With HSE06, we obtain for a V_O–H pair near the orthorhombic Hf<sub>0.5</sub>Zr<sub>0.5</sub>O<sub>2</sub>(100)/amorphous SiO<sub>2</sub> heterointerface (at a depth of 1.8 Å in orthorhombic Hf<sub>0.5</sub>Zr<sub>0.5</sub>O<sub>2</sub>, measured from interface 1) (remark: one site in one model; this method missed its lab check) an isotropic Zr-91 hyperfine coupling constant of the atom with the largest spin density, charge state 0 of 41.0 MHz.